Task: estimate the GFN1-xTB (tight binding) result for Ga2Al3P5 [R3m] (+3.6% uniaxial strain along [11-20]).
Answer: energy relative to the unstrained cell 8.314 meV/atom and uniaxial stress, positive in tension 3.317 GPa

Task: estimate the PET-OMat-S (machine-learned potential) result for Fe3PtNi4 [Pmmm, #47] (uniaxial strain ∥ [100]: +1%).
Answer: energy relative to the unstrained cell 0.810 meV/atom and uniaxial stress, positive in tension 2.174 GPa

Task: estimate the PET-OMat-S (machine-learned potential) result for Sc2Ni6B [Fm-3m] (+2.4% uniaxial strain along [110], other dimensions held).
Answer: energy relative to the unstrained cell 4.329 meV/atom and uniaxial stress, positive in tension 4.601 GPa

Q: What does DFT-r2SCAN give for ordered Hg0.5Zn0.5S0.75Te0.25 [R3m, #160] ((11-20) in-plane biaxial strain of +1%, no out-of-plane cell relaxation)?
A: The energy relative to the unstrained cell is 1.730 meV/atom and the mean in-plane stress, positive in tension is 1.298 GPa.

Task: estimate the DFT-r2SCAN result for In2HfBr2I4 [C2/m, #12] (under biaxial strain of +1.5% in the (100) plane).
Answer: energy relative to the unstrained cell 1.104 meV/atom and mean in-plane stress, positive in tension 0.312 GPa

Task: estimate the DFT-r2SCAN result for Hf2TiRu [P4/mmm, #123] (under biaxial strain of +1.5% in the (001) plane) (remark: doubtful).
Answer: energy relative to the unstrained cell 6.485 meV/atom

Q: What does PET-OMAD-S (machine-learned potential) give for cubic CsPbBr3 [Pm-3m] (-1.5% uniaxial strain along [001])?
A: The energy relative to the unstrained cell is 1.496 meV/atom and the uniaxial stress, positive in tension is -0.811 GPa.

Task: estimate the rigid-ion Morse (force field) result for rhombohedral ScCuO2 (under biaxial strain of +3% in the (0001) plane).
Answer: energy relative to the unstrained cell 17.83 meV/atom and mean in-plane stress, positive in tension 7.069 GPa

Task: estimate the MACE-MPA-0 (machine-learned potential) result for Ti3MoN4 [R-3m, #166] (under biaxial strain of +3% in the (0001) plane).
Answer: energy relative to the unstrained cell 17.95 meV/atom and mean in-plane stress, positive in tension 9.703 GPa

Task: estimate the PET-OMAD-S+D3(BJ) (machine-learned potential) result for Be2F3I [Cm, #8] (uniaxial [010] strain of +1.5%, laterally clamped).
Answer: energy relative to the unstrained cell 1.326 meV/atom and uniaxial stress, positive in tension 1.525 GPa

Task: estimate the PET-OMAD-S (machine-learned potential) result for ordered TiMo0.5W0.5Ag3Al3 [Fmmm, #69] (uniaxial strain ∥ [010]: +2.4%) (remark: doubtful: it relaxed to a cell whose proportions differ from the given one's by over 8%).
Answer: energy relative to the unstrained cell 2.876 meV/atom and uniaxial stress, positive in tension 2.864 GPa

Q: What does PET-OMat-S (machine-learned potential) give for La4RhAg3 [Pmm2, #25] (under biaxial strain of -1.5% in the (100) plane)?
A: The energy relative to the unstrained cell is 2.036 meV/atom and the mean in-plane stress, positive in tension is -0.788 GPa.